Calculated properties

compound, system, method, remark, result
post-abstraction complex for TiI4 + SiCl3 → TiI3 + SiCl3I (gas phase), multiplicity: doublet, ωB97X-D3(BJ), -, Ti-I distance (bond that the reaction breaks) 2.75 Å; Ti-I Mayer bond order (bond that the reaction breaks) 0.55; Si-I distance (bond that the reaction forms) 2.44 Å; Si-I Mayer bond order (bond that the reaction forms) 1.04
gaseous AlHF, name: fluorohydridoaluminium, CCSD(T)//ωB97X-D3(BJ), not checked against measurements, vertical ionization energy 8.48 eV; vertical electron affinity 1.07 eV; adiabatic electron affinity 1.34 eV; anion vertical detachment energy 1.59 eV
pristine GaAs(110), "C atom (bonded to 3 H and N; one of 2 alike) of intact adsorbed SiMe3(NMe2), adsorption density 0.74 nm⁻²", PBEsol ΔSCF on r²SCAN+rVV10 geometries, not checked against measurements, core-level C 1s binding-energy shift (relative to C bonded to 3 H and N in gaseous SiMe3(NMe2)) -0.61 eV
clean (0001) surface of ruthenium, "Zn atom (in C2H5Zn; bonded to C, and to 3 Ru of the surface) of the adsorbed product of the step ZnEt2 → ZnEt* + Et*, adsorption density 0.99 nm⁻²", PBEsol ΔSCF on r²SCAN+rVV10 geometries, "its lab check passed, but had no case like this; its calibration, in a metal, may not carry over; the product may have lower forms", "core-level Zn 2p3/2 binding energy (from the Fermi level, calibrated to one measured line) 1020.85 eV"
a regular Si-Si bond near the interface of SiO2 on Si(001) (model 3), "1.6 Å into the Si from interface 1, total charge +1, reaction: Si-H-Si → Si-Si + H on a nearby anion", r²SCAN + harmonic transition-state theory, one path at one site in one model; only H's modes are counted; no tunnelling; not checked against measurements, "kinetic isotope effect on the forward rate, hydrogen over deuterium (at 125 °C) 2.2; kinetic isotope effect on the forward rate, hydrogen over deuterium (at 400 °C) 1.7"
"P21/c Hf0.5Zr0.5O2 with 18.8% of the cations replaced by Er, charge-balanced by O vacancies at 4.69% site concentration", "σ = 0, single SQS configuration, Hf13Zr13Er6O61", HSE06, not checked against measurements, mean optical permittivity 4.20
clean (110) surface of molybdenum, "C atom (bonded to 3 H and C; one of 2 alike) of intact adsorbed SiMe3(NEt2), adsorption density 0.89 nm⁻²", r²SCAN on r²SCAN+rVV10 geometries, -, Bader charge of C (ground state) 0.01 e; range of the initial-state C 1s shifts over the like atoms (highest less lowest) 0.08 eV
clean (111) surface of Rh, "reaction C5H5* + H* → CpH (ligand's removal by adsorbed hydrogen; following CpH → C5H5* + H*), surface supercell of 0.99 nm²", r²SCAN+rVV10, r2SCAN+rVV10's magnetism here may be an artefact, Bader charge of the reacting H atom at the transition state 0.04 e
HfCl4 on clean Ge(111)-(2×2) with adatoms and rest atoms, "not dissociated, surface concentration 0.60E14 cm-2", HSE06-D3//r²SCAN+rVV10, the same calculation in r2SCAN+rVV10 missed its lab check, adsorption energy (negative if bound) -1.27 eV
the reaction CNH2* → CNH* + H* on W(110), -, rev-vdW-DF2, -, N-H distance in the transition state (breaking bond) 1.41 Å; magnitude of the transition state's imaginary frequency (rigid slab) 1418 cm-1; net Bader charge on the adsorbate in the transition state -1.03 e; zero-point correction to the forward barrier -0.24 eV
bare Ir(111), "Cl atom (bonded to Ta) of intact adsorbed TaCl5, coverage 0.98 per nm²", r²SCAN on r²SCAN+rVV10 geometries, "a charge-transfer final state, so the main line may lie higher", "Bader charge of Cl (with the core hole, counting its charge) 0.04 e; adsorbate's gain of Bader electrons with the core hole (which overstates the charge transfer) 0.84"
gas-phase dissociation OMCTS → C7H21O4Si4 (SMILES C[Si]1O[Si](C)(C)O[Si](C)(C)O[Si](C)(C)O1) + CH3, parent molecule: octamethylcyclotetrasiloxane, r²SCAN-D4//ωB97X-D3(BJ), not checked against measurements, bond dissociation energy at 0 K 3.78 eV
otherwise H-covered Si(110), "reaction Si2H6(g) → Si2H5* + H* (dissociative adsorption) at two bonded surface atoms (bare Si and bare Si), 1.25 nm² cell", r²SCAN+rVV10, -, zero-point correction to the activation barrier (from the adsorbed state) -0.01 eV; zero-point correction to the transition-state energy (relative to the separated reactants) 0.03 eV; zero-point correction to the adsorption energy before reaction 0.04 eV; zero-point correction to the reaction energy (from the separated reactants to the product) 0.07 eV
Ge monomer on Co(0001), -, RPBE, not checked against measurements, adsorption energy from the free atom (negative if bound) -3.759 eV
pristine NiAl(110), "O atom (in CO; bonded to C) of reacted Ni(CO)4 (split into C3NiO3 (on Al and Ni) and CO (on Ni)), adsorption density 1.08 nm⁻²", RPBE ΔSCF on r²SCAN+rVV10 geometries, not checked against measurements; other products may be lower, "core-level O 1s binding-energy shift (relative to O bonded to C in gaseous Ni(CO)4, after adding the adsorbate-free surface's work function) -3.13 eV"
first transition state in the aqueous cleavage of the Si-N bond of Si(NH2)2-NH in the ring Si(NH2)2NH(SiH2NH) (a cluster model of silicon nitride) by HF2⁻, "3 further explicit waters, etchant at 1 mol/L, associative path; at this point: Si-F forms", B3LYP-D4/C-PCM, -, Si-N distance (bond to the leaving group) 1.748 Å; magnitude of the imaginary frequency 110 cm-1; Si-F distance (forming bond) 2.513 Å; angle between the forming bond and the bond to the leaving group 164 degrees